First-principles data

| Formula | Symmetry | Method | Remark | Result |
|---|---|---|---|---|
| Na3SF | Pnma | r2SCAN meta-GGA | - | energy of formation -1.91 eV/atom |
| UK3Se4 | P2/c, No. 13 | r²SCAN+rVV10 | - | sizes of spin moments (with spin-orbit coupling, U) 1.21 μB |
| hexagonal LaFeAl<sub>9</sub> | P6<sub>3</sub>/mmc, hexagonal | r2SCAN meta-GGA | - | interband ε2 (3 eV) 18; interband ε2 (5 eV) 7.0 |
| Ba2ZnGa3Ge4 | P-4m2 | r2SCAN meta-GGA | - | unscreened plasma energy of free electrons 5.00 eV; least unscreened plasma energy over polarisations 1.20 eV; lowest plasmon 12.26 eV; sunlight absorbed by an opaque piece 41 %; daylight through a 10 nm film 17 %; width of hyperbolic range 0.45 eV |
| tetragonal SrNiAgGe<sub>2</sub> | I-4m2, tetragonal | r2SCAN meta-GGA | - | interband ε2 (0.5 eV) 35; interband ε2 (0.75 eV) 18; interband ε2 (1 eV) 13; interband ε2 (1.25 eV) 11; interband ε2 (1.5 eV) 9.7; interband ε2 (2 eV) 8.0 |
| β-AgVO3 | C2/m | r2SCAN meta-GGA | - | electron density of states mass 3.7 m_e; effective density of conduction states at 300 K 1.8e+20 per cm³; distance to the next conduction band 0.13 eV; hole mass 6.0 m_e; hole density of states mass 11 m_e; effective density of valence states at 300 K 9.2e+20 per cm³ |
| monoclinic PbCoTc<sub>2</sub>O<sub>8</sub> | C2/m, monoclinic | r²SCAN+U | - | energy of formation -1.49 eV/atom |
| Zr3Co2Ru | P4/mmm | r2SCAN meta-GGA | - | plasma frequency 4.12 eV; rms Fermi velocity 5.02 ×10⁵ m/s; resistivity times mean free path 15.7 ×10⁻¹⁶ Ω m²; lowest plasma frequency 3.72 eV; highest plasma frequency 4.31 eV; resistivity times mean free path along best axis 14.5 ×10⁻¹⁶ Ω m² |
| tetragonal Ho<sub>3</sub>PON<sub>4</sub> | I4/mcm, tetragonal | r2SCAN meta-GGA | - | bulk modulus 196 GPa |
| orthorhombic Ba<sub>3</sub>Ag<sub>9</sub>Au<sub>2</sub> | Immm, orthorhombic | r2SCAN meta-GGA | - | states at the Fermi level per eV per atom of its element (Ba 5d) 0.53; states at the Fermi level per eV per atom of its element (Ag 4d) 0.030; states at the Fermi level per eV per atom of its element (Au 5d) 0.053 |
| monoclinic Ac(SO<sub>4</sub>)F | C2/m, monoclinic | HSE06 hybrid DFT | - | theoretical least direct gap 7.54 eV; theoretical band gap with spin-orbit coupling 7.54 eV; theoretical least direct gap with spin-orbit coupling 7.54 eV |
| NiP2TeO8 | P-1 | r²SCAN+U | - | theoretical band gap 3.72 eV |
| hexagonal Nb<sub>4</sub>SnC<sub>2</sub>N | P-6m2, hexagonal | r2SCAN meta-GGA | metallic, and in good metals electrons carry most of the heat | bulk over shear modulus 2.07; longitudinal sound speed 6.60 km/s; transverse sound speed 3.57 km/s; mean sound speed 3.99 km/s; Debye temperature 498 K; minimum lattice thermal conductivity 1.3 W/(m K) |
| RbPuOsO6 | Imma | r2SCAN meta-GGA | - | magnetisation 0.26 T; spin polarisation at Fermi level 14 % |
| orthorhombic Mg<sub>2</sub>MnNi<sub>2</sub> | Immm, orthorhombic | r2SCAN meta-GGA | - | site moments (Mg) -0.06 μB; site moments (Mn) 3.64 μB; site moments (Ni) 0.33 μB |
| tetragonal ScMg<sub>3</sub>Ni<sub>4</sub> | P4/mmm, tetragonal | r2SCAN meta-GGA | - | bulk modulus 98 GPa |